Calculated properties

Crystal & Case & Functional & Remark & C_Q(¹⁷O) [MHz] \\
\hline
a-InGaZnO4 obtained at a quenching rate of 270 K ps⁻¹ & O atom (bonded to 2 In and 1 Zn; 2.80 Å from the defect) at an O vacancy (charge +2; the missing O was bonded to 3 In; nearest metals In at 2.3 Å, In at 2.5 Å, In at 2.7 Å, In at 3.2 Å and Ga at 3.5 Å) & LAK on r2SCAN geometries & such values missed their lab check; a learned potential made the glass & 2.86 \\